Computed values

Task: estimate the rev-vdW-DF2 result for the reaction NH3* + O* → NH2* + OH* on Al/Ni-terminated NiAl(110).
Answer: breaking N-H bond distance at the TS 1.39 Å, H-O separation at the saddle point for the nascent bond 1.14 Å, imaginary frequency of the transition state (magnitude, rigid slab) 527 cm^-1, q_Bader(ads) at the TS -1.47 e and change in forward activation energy on including zero-point energy -0.13 eV

Task: estimate the HSE06 ΔSCF on r2SCAN+rVV10 geometries result for a surface O atom (bonded to H, and to Si of the adsorbate; accepting an H bond from O, donating an H bond to O; 0.9 Å above the adsorbate-free surface's top heavy atom) beside reacted SiF2 (turned into F2HOSi (with OH from the slab, on Si)) on α-cristobalite SiO₂ (101) with silanol number α_OH = 4.9 nm⁻² (single silanols) (adsorbed at a surface density of 0.61 × 10¹⁴ per cm²) (remark: its lab check passed, but had no case like this; other products may be lower).
Answer: O 1s BE (vs. E_vac of the adsorbate-free surface, one-point calibration to experiment) 538.48 eV and O 1s chemical shift referenced to the substrate's own O 1s line 0.53 eV

Task: estimate the HSE06 on r2SCAN geometries result for a Zn atom (neighbours O at 2.02, 2.03, 2.10, 2.16 and 2.42 Å; H at 1.74 Å; nearest metal Zn at 2.98 Å; 1.74 Å from the defect) at interstitial H (charge 0; as H on metal; nearest metals Zn at 1.7 Å, In at 2.7 Å, In at 2.9 Å, Zn at 2.9 Å and In at 3.5 Å) in amorphous oxide with a metal composition of In:Ga:Zn = 5:1:3 (remark: a learned potential made the glass; the structure isn't a minimum in HSE06; the isotropic part lacks core polarization; this form is never the stable one in HSE06).
Answer: isotropic value of the ⁶⁷Zn hyperfine A tensor 1.4 MHz, principal ⁶⁷Zn HFCC (smallest in magnitude) -2.6 MHz, ⁶⁷Zn hyperfine principal value (intermediate in magnitude) -14.0 MHz and principal ⁶⁷Zn hyperfine coupling constant of largest magnitude 20.9 MHz

Q: What does HSE06 give for an As atom occupying a N lattice site in β-N₄Si₃ (on N bonded to 3 Si at 1.73 Å on average, magnetization 1 μB per cell at charge +1 and 0 μB per cell at charge 0, not the lowest-energy form at charge 0) (remark: one charge is never the lowest (negative U))?
A: The total mass-weighted distortion ΔQ (+1/0) is 1.06 amu^½ Å and the largest single-atom relaxation between charge states +1 and 0 is 0.15 Å.